Calculated properties

## a shorted capacitor of polar (Pca21) Hf0.5Zr0.5O2 (001) between O-ended RuO2(100) electrodes, 8 cation planes thick, ordered alloy, rutile RuO2 strained to fit the film, abrupt single-domain model, polarization counted from cubic fluorite, with 1/2 O added and 1/2 H added for each outermost cation at its top interface, polarized away from the top interface
r2SCAN+rVV10 results
remark: not checked against measurements; sensitive to spin; the film became distorted at an interface
electric displacement field in the film's middle: 28.6 μC/cm²

## HfO2 on Si(001), O vacancy (charge +2; 6.6 Å into the amorphous HfO2 from the interface; nearest its centre are O at 1.9 Å, Hf at 2.1 Å and Hf at 2.4 Å) in a stack
PBEsol on HSE06 geometries results
remark: atoms' shifts narrowly missed their lab check; one small model of the interface
initial-state O 1s binding-energy shift caused by the defect (one atom 3.2 Å from the defect's centre, the higher in value of 2 sorts there): 0.27 eV
initial-state O 1s binding-energy shift caused by the defect (one atom 3.4 Å from the defect's centre): 0.31 eV
initial-state Hf 4f binding-energy shift caused by the defect (one atom 3.5 Å from the defect's centre): 0.13 eV
initial-state Hf 4f binding-energy shift caused by the defect (one atom 3.6 Å from the defect's centre): 0.66 eV
initial-state O 1s binding-energy shift caused by the defect (one atom 3.7 Å from the defect's centre): 0.37 eV

## beta-trisilicon tetranitride, Si_N-B_Si, 3-fold Si-coordinated N site, mean distance 1.73 Å, total magnetic moment 1 μB for q = -1 and 0 μB for q = -2, metastable configuration for q = -2
DD-r2SCAN results
remark: one charge is never the lowest (negative U); the same atoms are lower as another defect
transition level above valence band (-1/-2): 5.69 eV
transition level below conduction band (-1/-2): 1.26 eV

## cubic yttrium(III) oxide (Ia-3, no. 206), Ru_i diffusion, path: the lowest for long-range travel, charge +1
DFT-r2SCAN results
remark: a change of spin could lower the barrier; the supercell may bias an open shell's anisotropy; not checked against measurements
lowest principal value of the saddle's elastic dipole less the ground state's orientation average (positive if it expands the crystal): -4.8 eV
middle principal value of the saddle's elastic dipole less the ground state's orientation average (positive if it expands the crystal): 7.9 eV
highest principal value of the saddle's elastic dipole less the ground state's orientation average (positive if it expands the crystal): 9.7 eV

## CaAg2 (Imma, no. 74), monocrystalline, zero surface specularity, mean over crystallographic orientations
r2SCAN + SOC + a Boltzmann size-effect model results
remark: not checked against measurements; its bulk resistivity comes from a calculation that missed its lab check
square-wire resistivity at 295 K (5 nm wide): 40.2 μΩ cm
square-wire resistivity at 295 K (10 nm wide): 24.2 μΩ cm
square-wire resistivity at 295 K (20 nm wide): 16.0 μΩ cm
square-wire resistivity at 295 K (50 nm wide): 11.0 μΩ cm

## hydroxylated wurtzite ZnO(0001) (5.6 bridging OH/nm²), surface O atom (bonded to H and 2 Zn; accepting an H bond from O; 0.2 Å above the adsorbate-free surface's top heavy atom) beside intact adsorbed H2O, θ = 0.92 nm⁻²
r2SCAN+rVV10 results
remark: the slab has an unscreened polarization field; a bond of the surface opens
bond length O-H: 0.96 Å
shortest bond length O-Zn: 2.05 Å
longest bond length O-Zn: 2.16 Å
hydrogen-bond length from H to its acceptor (accepted from O): 1.66 Å

## SiO2(101) (α-cristobalite, 4.9 single silanols/nm²), band of the bend of OH bonded to Hf and Si (mixed with the Si-O stretch of O bonded to Hf and Si; 2 modes per cell) at the reacting site after the step O-HfBr3* + NH3 → O-HfBr2(NH2)* + HBr (earlier: HfBr4 binds at O-H and loses Br as HBr), cell covering 1.6 square nanometres
HSE06-D3(BJ) results
remark: not checked against measurements; the product may have lower forms
infrared intensity (per cell, field normal to the surface): 560 km/mol

## amorphous La2O3, reaction La-O + H2 → La-H + H-O of one molecule with one La-O bond, lowest found in a search over such bonds
rev-vdW-DF2 on r2SCAN+rVV10 geometries results
remark: barely checked against measurements; a learned potential made the glass; probably about 0.2 eV too low, to judge by coupled cluster on molecules; the search is unsure in glasses with a metal; not counting bonds whose product is barely a minimum; the attacked bond doesn't fully break
transition-state energy (relative to the free gas and the empty glass): 0.18 eV

## Al(CH3)2Cl* → Al(CH3)Cl* + CH3* on the (111) face of Al3Sc, Al/Sc-terminated, with 4.3 N(CH3)2 nm⁻² preadsorbed, 1.16 nm² of surface per periodic cell
harmonic transition-state theory on r2SCAN+rVV10//rev-vdW-DF2 results
remark: the same calculation in rev-vdW-DF2 missed its lab check on clean surfaces' barriers; the surface itself rearranges; the layer rearranges into a higher form than its reference, and a lower one may exist; an adsorbed state may be short-lived; the saddle has no imaginary mode on a rigid slab; may be too fast, as any rise to the separated fragments isn't counted
log10 of the forward rate constant in s⁻¹ (200 °C): -10.7
log10 of the forward rate constant in s⁻¹ (300 °C): -6.8
log10 of the forward rate constant in s⁻¹ (400 °C): -4.1

## H/Ru(0001) (1 ML, fcc hollow), Ru atom (in a molecule with no bond to the surface; bonded to 10 C) of intact adsorbed Ru(EtCp)2, θ = 0.99 nm⁻²
r2SCAN ΔSCF on r2SCAN+rVV10 geometries results
remark: its lab check passed, but had no case like this; less sure for a transition metal in a compound
initial-state part of the Ru 3d5/2 shift (relative to the substrate's own line): -2.00 eV

## Mo(110), with half a layer of O in threefold hollows (2×1), one impact of a neutral 15 eV Ar atom, incident along the normal, aimed at a point 0.1 Å from the highest Mo atom, on a line that passes 1.77 Å from O 1.1 Å above the top and 1.78 Å from O 1.1 Å above the top, slab at 0 K, depths below the host's highest atom, negative above it
r2SCAN molecular dynamics results
remark: one trajectory, not a mean
kinetic energy of the projectile (at 64.5 fs): 5.39 eV
kinetic energy of the projectile (at 77.2 fs): 5.50 eV
kinetic energy of the projectile (at 89.8 fs): 5.52 eV
kinetic energy of the projectile (at 115 fs): 5.53 eV
kinetic energy of the projectile (at 127.5 fs): 5.53 eV

## SiH2F* → SiHF* + H* on Si-terminated HfSi(210) (b < c < a)
harmonic transition-state theory on rev-vdW-DF2 results
remark: this method missed its lab check on barriers
log10 of the forward rate constant in s⁻¹ (200 °C): 11.1
log10 of the forward rate constant in s⁻¹ (300 °C): 11.5
log10 of the forward rate constant in s⁻¹ (400 °C): 11.8
log10 of the backward rate constant in s⁻¹ (300 °C, per site at unit coverages): 12.0

## thulium-doped Hf0.5Zr0.5O2, monoclinic P21/c polymorph, 12.5% cation-site substitution, 3.12% of O sites vacant as compensation, unstressed, disorder represented by a single Hf14Zr14Tm4O62 quasirandom cell
DFT-HSE06 results
remark: not checked against measurements
shortest edge of the pseudocubic cell: 5.178 Å
middle edge of the pseudocubic cell: 5.205 Å
longest edge of the pseudocubic cell: 5.331 Å

## wurtzite aluminium nitride (P63mc, no. 186), Mn_Al, charge 0, spin 2, about C3v symmetry, nucleus: Mn with 4 N at 1.91 to 1.99 Å, part of the defect and with the most spin
r2SCAN on HSE06 geometries results
remark: transition-metal guests' couplings missed their lab check; the orbital term is left out, and may be large
isotropic ⁵⁵Mn hyperfine coupling a: -73.8 MHz
axial ⁵⁵Mn hyperfine coupling b (A∥ = a + 2b): -30.4 MHz

## m-phase HfO2 (P21/c) containing strontium at 6.25% and molybdenum at 6.25% of all cations, unstressed, disorder represented by a single Hf28Sr2Mo2O64 quasirandom cell
DFT-PBEsol results
remark: not checked against measurements
computed band gap (counting any defect levels): 1.74 eV

## fcc Cu Σ5(310)[001] symmetric tilt grain boundary with substitutional Pb, Pb at one atom per 0.20 nm² of GB, loading along the GB normal at 0 K, no Poisson relaxation, 40-site bicrystal cell, narrowest dimension 3.6 Å, GB separation 12 Å, strain from clean bicrystal length L0, σ > 0 in tension
DFT-PBEsol results
remark: not fully relaxed
normal stress (at 24% strain): 9.3 GPa

## monoclinic hafnium dioxide, Zr_Hf-Ba_Hf, charge -2, atom: Zr with 7 O at 1.93 to 2.28 Å, part of the defect
r2SCAN ΔSCF results
remark: such values missed their lab check, which had only other elements
core-level Zr 3d binding-energy shift (relative to Zr on Hf's site at charge 0): -0.64 eV
initial-state part of the Zr 3d shift (relative to Zr on Hf's site at charge 0): -0.63 eV
final-state (screening) part of the Zr 3d shift (relative to Zr on Hf's site at charge 0): -0.01 eV

## short-circuited Mo(110)/ZrO2(001)/Mo(110) capacitor with a polar Pca2_1 film, 8 cation planes thick, bcc Mo strained to fit the film, abrupt single-domain model, polarization counted from cubic fluorite, with 1/2 F added for each outermost cation at its top interface, at the top electrode
PBEsol on r2SCAN+rVV10 geometries results
remark: the same calculation in r2SCAN+rVV10 missed its lab check; includes any change in the interface's bonding
change in the electron barrier on polarization switching (pointing away from the electrode minus toward it): -0.10 eV

## gaseous Zn(OiPr), name: isopropoxozinc
binary-encounter-Bethe (BEB) theory on G0W0 levels//ωB97X-D3(BJ) results
remark: not checked against measurements
total electron-impact ionization cross section at 10 eV: 0.242 Å²
total electron-impact ionization cross section at 12 eV: 0.819 Å²
total electron-impact ionization cross section at 15 eV: 2.13 Å²
total electron-impact ionization cross section at 20 eV: 4.94 Å²
total electron-impact ionization cross section at 30 eV: 9.07 Å²
total electron-impact ionization cross section at 50 eV: 12.7 Å²

## gas-phase dissociative ionization e⁻ + PMe2(NEtMe) → PMe(NEtMe)⁺ + CH3 + 2 e⁻
PBE0-D3(BJ)//ωB97X-D3(BJ) results
remark: not checked against measurements
thermochemical threshold energy at 0 K: 9.06 eV

## rutile SnO2 (P42/mnm), Re on Sn's site, net spin 1 μB at charge +2 and 2 μB at charge +1
DD-r2SCAN results
remark: such barriers missed their lab check, and real ones can be far lower
classical capture barrier from the configuration-coordinate curves (electron capture at charge +2): 0.31 eV
Marcus capture barrier (electron capture at charge +2): 0.26 eV
classical capture barrier from the configuration-coordinate curves (hole capture at charge +1): 0.41 eV
Marcus capture barrier (hole capture at charge +1): 0.41 eV

## Mo(N(CH3)2)4 adsorbed on Si-terminated tetragonal MoSi2(112) precovered with 4.8 CH3 per nm², 1.65 nm² cell
rev-vdW-DF2 results
remark: this method missed its lab check on clean surfaces; an adsorbed state may be short-lived; it binds differently on the clean surface
change in adsorption energy from the clean surface (positive if weaker): 2.36 eV

## ordered In0.5Ga0.5As, knocked-on arsenic atom, CuAu-ordered ZB, knock-on atom with 2 Ga and 2 In neighbours, 144-atom box at 0 K, recoil direction [0.53 -1 -0.79], 57° off the nearest bond, undeflected path passing 1.5 Å from the In atom 4.7 Å ahead, single 11.9 eV recoil run
r2SCAN molecular dynamics results
distance of the struck atom from its site (at 62.29 fs): 2.82 Å
distance of the struck atom from its site (at 92.08 fs): 3.56 Å
distance of the struck atom from its site (at 135.87 fs): 4.29 Å
distance of the struck atom from its site (at 203.37 fs): 4.90 Å
distance of the struck atom from its site (at 300.87 fs): 5.75 Å
distance of the struck atom from its site (at 450.87 fs): 5.77 Å

## germanium dangling bond back-bonded to three oxygen atoms near the interface of GeO2 with Ge(110), in the amorphous GeO2, 2.0 Å away from interface 2
DFT-HSE06 results
remark: one site in one model; shallow levels aren't counted
stable charge with the Fermi level at the VBM of Ge: 0.00 e
stable charge with the Fermi level at the CBM of Ge: -1 e

## C_O-H complex near the a-SiO2/a-InGaZnO4 interface, in the amorphous InGaZnO4, 1.7 Å away from interface 1
DFT-HSE06 results
remark: one site in one model; a metastable level; includes a wider rearrangement of the stack; this method missed its lab check
transition level above valence band of amorphous InGaZnO4 (+2/+1): 2.19 eV

## F-43m phase of BAs with C-for-As substitution at 6.25% of the As positions (doping level 2.3×10²¹ cm⁻³), periodic dopants in the neutral charge state, lattice vectors of the r2SCAN-relaxed undoped host, spin-orbit effects omitted
TASK on r2SCAN geometries results
remark: the same calculation in HSE06 missed its lab check
computed change in the band gap (undoped host with as many holes in jellium): 0.039 eV
optical effective mass (undoped host with as many holes in jellium): 0.343 m_e
unscreened plasma energy (undoped host with as many holes in jellium): 3.03 eV

## amorphous GaZnO_x (Ga/Zn = 2/1), Ga atom (bonded to 4 O; 3.12 Å from the defect) at an O vacancy holding one H (charge +1; as H on metal; the missing O was bonded to 2 Ga and 1 Zn; nearest metals Zn at 1.9 Å, Ga at 2.0 Å, Ga at 2.5 Å, Ga at 3.1 Å and Ga at 3.2 Å)
DFT-r2SCAN results
remark: such values missed their lab check; a learned potential made the glass
quadrupole coupling C_Q of ⁷¹Ga: -15.2 MHz
field-gradient asymmetry η: 0.80

## the aqueous cleavage of the Si-C bond of Si(OH)2F-CH2SiH3 (a cluster model of SiC or SiCO) by H3PO4, 3 further explicit waters, etchant at 1 mol/L, associative path
PBE0-D3(BJ)/SMD//B3LYP-D4 results
remark: this method missed its lab check; the change with temperature is unreliable
log10 of the Eyring rate per bond in s⁻¹ (80 °C, 1 mol/L of etchant): -11.2
log10 of the Eyring rate per bond in s⁻¹ (160 °C, 1 mol/L of etchant): -8.9

## fluorinated monoclinic ZrO2(001) surface bearing 7.5 bridging F/nm², after 1.9 O/nm² were each substituted by 2 F, simulation cell with a 1.07 nm² cross-section parallel to the surface
r2SCAN+rVV10 results
remark: a rebuilt layer, which a real surface needn't reach; from a provisional projection
mean F-Zr ICOHP (added F bonded to 1 Zr): -6.87 eV
mean F-Zr bond order ICOBI (added F bonded to 1 Zr): 0.88

## Al3Ir (P63/mmc, no. 194), freestanding (11-20) thin film (t = 1.07 nm), 5 atomic layers thick, [1-100] transport direction, T = 300 K
PBEsol on rescaled r2SCAN geometries results
remark: not checked against measurements
ballistic conductance per width: 6.22 G₀/nm
ballistic conductance per cross-sectional area: 0.451 ×10¹⁵ S/m²
ratio to the bulk's ballistic conductance per area: 1.71
ratio to the bulk's conductivity (at the same constant relaxation time): 1.68

## rutile TiO2 (P42/mnm), Mo on Ti's site, net spin 2 μB at charge 0 and 3 μB at charge -1, in a metastable form at charge 0
DFT-r2SCAN results
remark: the carrier changes its orbital on the way; depends on the cell's size; the host also self-traps holes; from an extrapolated curve; such barriers missed their lab check, and real ones can be far lower
classical capture barrier from the configuration-coordinate curves (hole capture at charge -1): 1.05 eV

## amorphous In-Ga oxide (In:Ga = 1:1), Ga atom (bonded to 4 O; 2.92 Å from the defect) at an O vacancy with one H 3.2 Å away (charge -1; as H on metal; the missing O was bonded to 1 In and 2 Ga; the metals nearest to the vacant site are In at 1.7 Å, Ga at 1.7 Å, Ga at 2.2 Å, Ga at 2.6 Å and Ga at 3.5 Å)
DFT-r2SCAN results
remark: not checked against measurements; a learned potential made the glass; metals trap two of the electrons, and in HSE06 such forms are almost never as stable as charge +1; includes a lasting rearrangement of the glass; without the cell's charged background, about 0.2 eV higher per unit of positive charge; with the core hole its sign may differ
initial-state Ga 1s binding-energy shift (relative to its element's mean in the defect-free film): 0.01 eV
initial-state Ga 1s binding-energy shift (relative to the same atom without the defect): 0.11 eV